{"formula": "triclinic C10H11ClN2O2S", "sg": "P-1, No. 2", "xc": "r²SCAN+rVV10", "elastic constant (C45) [GPa]": -2.2, "elastic constant (C46) [GPa]": -0.3, "elastic constant (C56) [GPa]": -0.6}
{"formula": "Sr2NiRhIn4", "sg": "Amm2", "xc": "DFT-r2SCAN", "elastic constant (C11) [GPa]": 102, "elastic constant (C12) [GPa]": 58.0, "elastic constant (C13) [GPa]": 31.3, "elastic constant (C22) [GPa]": 103, "elastic constant (C23) [GPa]": 37.4, "elastic constant (C33) [GPa]": 57.3}
{"formula": "triclinic Ag9Ge2O8(NO3)", "sg": "P1, No. 1", "xc": "DFT-r2SCAN", "elastic constant (C11) [GPa]": 104, "elastic constant (C12) [GPa]": 70.5, "elastic constant (C13) [GPa]": 77.4, "elastic constant (C22) [GPa]": 78.7, "elastic constant (C23) [GPa]": 70.4, "elastic constant (C33) [GPa]": 120}
{"formula": "C4H18B10N2", "sg": "C2/c", "xc": "r²SCAN+rVV10", "elastic constant (C11) [GPa]": 27.2, "elastic constant (C12) [GPa]": 10.4, "elastic constant (C13) [GPa]": 10.0, "elastic constant (C22) [GPa]": 17.4, "elastic constant (C23) [GPa]": 6.9, "elastic constant (C33) [GPa]": 29.5}
{"formula": "Sc2SnAs", "sg": "Cmcm", "xc": "DFT-r2SCAN", "elastic constant (C44) [GPa]": 29.9, "elastic constant (C55) [GPa]": 77.5, "elastic constant (C66) [GPa]": 41.4}
{"formula": "triclinic SrVMoO6", "sg": "P1, No. 1", "xc": "r²SCAN+U", "elastic constant (C45) [GPa]": 1.3, "elastic constant (C46) [GPa]": 19.6, "elastic constant (C56) [GPa]": -3.3}
{"formula": "orthorhombic Sc2ZrRh3Si3", "sg": "Amm2, No. 38", "xc": "DFT-r2SCAN", "elastic constant (C11) [GPa]": 251, "elastic constant (C12) [GPa]": 126, "elastic constant (C13) [GPa]": 141, "elastic constant (C22) [GPa]": 301, "elastic constant (C23) [GPa]": 98.1, "elastic constant (C33) [GPa]": 283}
{"formula": "trigonal Tl6Si2O7", "sg": "P-3, No. 147", "xc": "DFT-r2SCAN", "elastic constant (C11) [GPa]": 33.5, "elastic constant (C12) [GPa]": 9.6, "elastic constant (C13) [GPa]": 15.7, "elastic constant (C33) [GPa]": 41.9, "elastic constant (C44) [GPa]": 14.5, "elastic constant (C14) [GPa]": 0.4}
{"formula": "trigonal Cs2SnO12H6", "sg": "P-3, No. 147", "xc": "r²SCAN+rVV10", "elastic constant (C11) [GPa]": 42.7, "elastic constant (C12) [GPa]": 17.5, "elastic constant (C13) [GPa]": 19.7, "elastic constant (C33) [GPa]": 75.7, "elastic constant (C44) [GPa]": 14.4, "elastic constant (C14) [GPa]": 0.6}
{"formula": "monoclinic C6H9NO5S", "sg": "P21, No. 4", "xc": "r²SCAN+rVV10", "elastic constant (C11) [GPa]": 33.0, "elastic constant (C12) [GPa]": 11.8, "elastic constant (C13) [GPa]": 11.2, "elastic constant (C22) [GPa]": 24.6, "elastic constant (C23) [GPa]": 26.1, "elastic constant (C33) [GPa]": 69.0}
{"formula": "monoclinic Na2Si3O7", "sg": "C2/c, No. 15", "xc": "DFT-r2SCAN", "elastic constant (C46) [GPa]": 12.4}
{"formula": "hexagonal Ca5Ga2Al3Sn", "sg": "P-6m2, No. 187", "xc": "DFT-r2SCAN", "elastic constant (C11) [GPa]": 89.5, "elastic constant (C12) [GPa]": 27.6, "elastic constant (C13) [GPa]": 25.1, "elastic constant (C33) [GPa]": 93.0, "elastic constant (C44) [GPa]": 28.0}
{"formula": "orthorhombic CaY2Ag3In3", "sg": "Amm2, No. 38", "xc": "DFT-r2SCAN", "elastic constant (C44) [GPa]": 36.0, "elastic constant (C55) [GPa]": 49.5, "elastic constant (C66) [GPa]": 47.5}
{"formula": "La8GeSe7", "sg": "Fm-3m", "xc": "r²SCAN+rVV10", "elastic constant (C11) [GPa]": 180, "elastic constant (C12) [GPa]": 20.0, "elastic constant (C44) [GPa]": 22.6}
{"formula": "monoclinic K3Cu3Nb2S8", "sg": "C2/c, No. 15", "xc": "r²SCAN+rVV10", "elastic constant (C11) [GPa]": 37.1, "elastic constant (C12) [GPa]": 11.3, "elastic constant (C13) [GPa]": 7.8, "elastic constant (C22) [GPa]": 91.2, "elastic constant (C23) [GPa]": 11.5, "elastic constant (C33) [GPa]": 30.3}
{"formula": "ZrPtZn5", "sg": "P4/mmm", "xc": "DFT-r2SCAN", "elastic constant (C11) [GPa]": 207, "elastic constant (C12) [GPa]": 23.6, "elastic constant (C13) [GPa]": 104, "elastic constant (C33) [GPa]": 153, "elastic constant (C44) [GPa]": 78.9, "elastic constant (C66) [GPa]": 26.6}